Computed values

delafossite CuFeO2 (R-3m), Mn substituting for Fe, 1 in 7 by DFT-HSE06 → net spin moment of the cell 32 μB, largest spin moment on one atom 4.142 μB
BiFe2NaO6 (R3, No. 146), neutral Bi vacancy (V_Bi), 40-atom host supercell by SOGGA → net spin moment of the cell 26.95 μB, largest spin moment on one atom 2.817 μB
Sc2VAlO6 (R3), Zr substituting for V, 1 in 4 by TASK → net spin moment of the cell 7 μB, largest spin moment on one atom 2.185 μB
RhF3 (Fd-3m), neutral F vacancy, 32-atom cell by DFT-r2SCAN → net spin moment of the cell 1 μB, largest spin moment on one atom 0.329 μB
In3Sc2N5 (R3m, No. 160), neutral In vacancy (V_In) (site 1 of 3), 30-atom host supercell by AM05 → net spin moment of the cell 2.999 μB, largest spin moment on one atom 0.580 μB
Al4CN2O (I-42m, No. 121), neutral C-on-N antisite (C_N), 40-atom host supercell by AM05 → net spin moment of the cell 0.998 μB, largest spin moment on one atom 0.206 μB
vacancy-ordered double perovskite TiK2Cl6, neutral Cu in an interstitial position (Cu_i), 36-atom host supercell by DFT-PBEsol → net spin moment of the cell 1 μB, largest spin moment on one atom 0.246 μB
Zn2SnSe4 (P-42m), neutral Zn vacancy, 28-atom cell by DFT-PBEsol → net spin moment of the cell 2 μB, largest spin moment on one atom 0.289 μB
ZrGeO4 (C2/c, No. 15), Zr-site Cu (Cu_Zr), 1-in-4 replacement by DFT (LDA) (remark: doubtful: the moment doesn't fit the electron count, so bands are partly filled on this k-mesh) → net spin moment of the cell 2.684 μB, largest spin moment on one atom 0.757 μB
Co3Se4O10Cl2 (C2/m), Ga substituting for Co (site 1 of 2), 1 in 6 by DFT-r2SCAN → net spin moment of the cell 14 μB, largest spin moment on one atom 2.586 μB
LuH2O2Cl (Pnma, No. 62), O-site N (N_O) (site 2 of 2), 6.25% N doping by DFT-r2SCAN → net spin moment of the cell 1 μB
Ga7AlN5P3 (Pm), neutral N interstitial, 32-atom cell by BEEF-vdW → net spin moment of the cell 0.991 μB, largest spin moment on one atom 0.373 μB
CrBa2O3F (P4/nmm, No. 129), neutral Ba vacancy (V_Ba) (next to 9 O), 28-atom host supercell by DFT-r2SCAN → net spin moment of the cell 10 μB, largest spin moment on one atom 2.406 μB
SrTeO3 (P2_1/c, No. 14), Te-site Bi (Bi_Te), 1-in-8 replacement by DFT-r2SCAN → net spin moment of the cell 1 μB, largest spin moment on one atom 0.275 μB
D022 Pt3V (I4/mmm, No. 139), Pt-site As (As_Pt) (site 2 of 2), 1-in-24 replacement by HSE12s (remark: doubtful) → net spin moment of the cell 14.36 μB
SnSi10C (Pm), neutral C vacancy, 48-atom cell by SCAN+rVV10 (remark: doubtful) → net spin moment of the cell 0.250 μB, largest spin moment on one atom 0.035 μB